DFT results

La2ScPt4Ga3 [#115], neutral platinum vacancy defect (VPt) (site 3 of 3), 30 atoms per supercell | HISS | density of states N(E) averaged over approximately EF ± 0.4 eV 0.525 states/eV per atom
OsSbTe [#14], iridium dopant on an osmium site (IrOs), 1/16 substitution | optB88-vdW (remark: doubtful: it includes the strain energy of another functional's geometry) | substitution energy E_sub -0.4 eV
La6CuAuAl6Si4 [#189] | PBEsol | atomic volume 22 Å^3/atom
ScPt2Si [#63] | PBEsol | bulk modulus 193 GPa